Compound & System & Theory & Remark & Energy relative to the bulk rutile (P42/mnm) phase [meV per cation] \\
\hline
isolated slab of 2 cation layers cleaved from bulk brookite TiO$_{2}$ parallel to (100) & hkl relative to a 9.2 Å × 5.4 Å × 5.1 Å cell, unpassivated & r²SCAN+rVV10 & not checked against measurements; the film left that phase as it relaxed, and what it became depends on the search; these methods wrongly put other TiO2 phases below rutile & 856.2 \\